Calculations on polar orthorhombic (Pca21) ZrO2 with Al on 6.25% of the cation sites and compensating vacancies on 1.56% of the O sites ((001) film at 0% biaxial strain, one quasi-random Zr30Al2O63 cell, uniform polarization reversal through the tetragonal structure) with HSE06 on r2SCAN+rVV10 geometries (remark: not checked against measurements; the reversed state isn't stable) yield an E_b to reach the tetragonal phase of 11.8 meV per formula unit.

Calculations on the Σ5 (001) twist grain boundary in rock-salt ZrN with r²SCAN (remark: not checked against measurements) yield a W_sep (to plain, relaxed crystal faces) of 1.06 J m⁻² and a work of cohesion of the perfect crystal across the grain-boundary planes of 3.18 J m⁻².

With r²SCAN, we obtain for a defect pair of F in an interstitial position and a Ge vacancy in Ge-I (at the measured lattice, charge +1, atom: Ge with 1 F at 1.84 Å and 3 Ge at 2.42 to 2.46 Å, 1.8 Å from the defect) a QTAIM atomic charge of Ge in the ground state of 0.52 e and a change in Ge Bader charge relative to the perfect crystal of 0.52 e.

With ωB97M-V/SMD//B3LYP-D4, we obtain for HF attack on Si(OH)₃-H with Si–H cleavage in water (1 M etchant, 3 more waters treated explicitly, associative channel) (remark: this method missed its lab check) a reactant complex (RC) electronic energy relative to infinitely separated reactants of -35.3 kJ mol⁻¹, a TS1 electronic energy relative to infinitely separated reactants (Si-F bond forming, 2 H transfers) of -3.7 kJ mol⁻¹, an E_elec rel. to isolated reactants (INT, adduct) of -21.8 kJ mol⁻¹, an E_elec of the Si–H cleavage/H-transfer transition state TS2 relative to the sum of the isolated reactant energies of 16.9 kJ mol⁻¹ and a ΔE_elec of the product complex vs. separated reactants of -121.1 kJ mol⁻¹.

With r2SCAN on r2SCAN+rVV10 geometries, we obtain for an N atom (in C9H17HfN2O3; bonded to 2 C and Hf, and to Hf of the surface; one of 2 alike) of the adsorbed product of the step O-Hf(C5H5)(NMe2)2* + O3 → O-Hf(NMe2)2(C5H5O3)* (earlier: HfCp(NMe2)3 binds at O-H and loses NMe2 as HNMe2) on surface-hydroxylated m-HfO₂(1̄11) (2.3 OH_t and 2.3 OH_br per nm²) (0.76 nm⁻² coverage) (remark: the product may have lower forms) a Q_Bader of N (ground state) of -1.31 e, a q_Bader(N) with the core hole (hole charge included) of -1.21 e and a Bader electrons gained by the adsorbate upon core-hole creation (overestimates the charge transfer) of 0.22.

Calculations on CH3I adsorbed on Si/Ti-terminated Ti5Si3(0001) with r2SCAN+rVV10//rev-vdW-DF2 (remark: the same calculation in rev-vdW-DF2 missed its lab check on binding energies; run without spin, with rev-vdW-DF2's change with spin added; the program warned about an electronic state; some starts fell apart, so it may be short-lived) yield a ΔG of adsorption at 200 °C and a pressure of 10 Pa, harmonic adsorbate model of -0.19 eV, a ΔG of adsorption at 300 °C and a pressure of 10 Pa, harmonic adsorbate model of 0.02 eV and a ΔG of adsorption at 400 °C and a pressure of 10 Pa, harmonic adsorbate model of 0.24 eV.

Calculations on an O atom (in C8H8O2Ru; bonded to C; one of 2 alike) of the adsorbed product of the step Ru(chd)(CO)3 → Ru(chd)(CO)2* + CO (chd = 1,3-cyclohexadiene) on (0001)-oriented α-Al₂O₃ with its surface hydroxylated to 15.3 bridging OH per nm² (0.73 nm⁻² coverage) with HSE06 ΔSCF on r2SCAN+rVV10 geometries (remark: its lab check passed, but had no case like this; the product may have lower forms) yield an O 1s BE (vs. E_vac of the adsorbate-free surface, one-point calibration to experiment) of 537.42 eV and an O 1s relative binding energy (substrate line set to zero) of 3.26 eV.

With optB88-vdW//rev-vdW-DF2, we obtain for the O adatom layer on the Si/Ti-terminated TiSi₂(131) slab (Strukturbericht C54, bulk lattice parameters a < b < c) (slab area 1.11 × 10⁻¹⁴ cm² per cell) (remark: not checked against measurements; the surface itself rearranges; lies above a mixture of thinner and denser layers in rev-vdW-DF2) an average formation energy per adsorbate at a coverage of 13.6 nm⁻², relative to gas-phase O₂ of -3.98 eV.

With LC-ωPBE + transition-state theory with a kT/h prefactor, we obtain for a threefold-coordinated Ga with a dangling bond, bonded to two Sb and one O, near the interface of Al₂O₃ on the Ga-terminated GaSb(001) surface (0.2 Å into the GaSb from interface 1, the upper cation-terminated (001) face of GaSb against Al2O3, total charge 0, reaction: Ga• + H2 → Ga-H + H) (remark: one path at one site in one model; the released atom ends up bonded, not free; not checked against measurements) a base-10 logarithm of the zero-point-corrected forward rate in s⁻¹ at 125 °C of -7.6 and a base-10 logarithm of the zero-point-corrected forward rate in s⁻¹ at 400 °C of 1.0.

With ωB97M-V/SMD//B3LYP-D4, we obtain for Si-Si bond cleavage in SiF₃-SiH₃ (a cluster model of silicon) by OH⁻ in aqueous solution (1 M etchant, 3 more waters treated explicitly, associative channel) (remark: this method missed its lab check; no saddle was found, so a constrained structure stands in for it) a ΔG‡(TS1) vs. separated reactants (Si–O formation, 25 °C) of 41.1 kJ mol⁻¹.

Calculations on the gas-phase abstraction MoCl4 + H → MoCl3 + HCl with PW6B95-D3(BJ)//ωB97X-D3(BJ) (remark: the same calculation in ωB97M-V missed its lab check on activation energies) yield an enthalpy of activation at 298 K relative to the separated reactants on the quartet path of -10.1 kJ mol⁻¹.

Calculations on the gas-phase reaction BiI3 + H2O → BiI2(OH) + HI with ωB97M-V (remark: not checked against measurements; the saddle lies below the separated products; the barrier from the reactants' complex may be much higher) yield a ΔH‡ (298 K), one step, relative to separated reactants of 77.0 kJ mol⁻¹, a ΔG‡ (298 K, 1 bar), one step, relative to separated reactants of 118 kJ mol⁻¹, a ΔG‡ (500 K, 1 bar), one step, relative to separated reactants of 147 kJ mol⁻¹, a ΔG‡ (700 K, 1 bar), one step, relative to separated reactants of 175 kJ mol⁻¹ and a single-step activation entropy from isolated reactants at T = 298 K, p = 1 bar of -137 J/(mol K).

With HSE06 on r2SCAN geometries, we obtain for an O atom (bonded to 4 Zn at 1.95 to 2.09 Å) in amorphous Ga-Zn oxide (Ga:Zn = 1:5) (defect-free, quenched sample 2) (remark: such values missed their lab check; a learned potential made the glass; the sign means little, as η is near 1) a NQCC C_Q for ¹⁷O of -2.09 MHz.

Calculations on the reaction C4H7O* + H2O → butanal + OH* at a full inhibitor layer of butanal (bound by butanal → C4H7O* + ½ H2; 3.8 per nm²) on clean Ru(0001) surface (cell footprint 1.57 nm², gas pressure set to 10 Pa) with transition-state theory on rev-vdW-DF2//r2SCAN+rVV10 (remark: r2SCAN+rVV10 missed its lab check on layers' densities and losses; includes a rearrangement of the surface; the loss may only thin the layer) yield a log10 of the net turnover frequency in s⁻¹ at 150 °C, neglecting competing reactions of -1.1, a log10 of the net turnover frequency in s⁻¹ at 250 °C, neglecting competing reactions of -0.8, a log10 of the net turnover frequency in s⁻¹ at 350 °C, neglecting competing reactions of -0.6 and a log10 of the net turnover frequency in s⁻¹ at 450 °C, neglecting competing reactions of -0.4.

Calculations on a sliding α-In₂Se₃ vdW bilayer (inner cation planes fourfold coordinated, initial stacking AcBbA BcCaB, final stacking AcBbA CaAbC) (anion sites in capitals, lowest plane first, at a biaxial strain of -4%) with r2SCAN+rVV10 (remark: not checked against measurements; a layer's own planes slip at some shifts, so it may keep its form only by symmetry) yield a FK-model line energy of a shear stacking boundary of 0.631 eV/nm, an energy per unit length of a tensile strain soliton (FK model) of 1.201 eV/nm and a domain wall (DW) width (tensile type, Frenkel-Kontorova estimate) of 7.97 nm.

With optB88-vdW//rev-vdW-DF2, we obtain for AlH₃Cl adsorbed on Al-terminated theta-CuAl₂(001) (remark: the same calculation in rev-vdW-DF2 missed its lab check) a formation energy E_f with respect to solid aluminum and gaseous HCl and H₂ of -2.51 eV.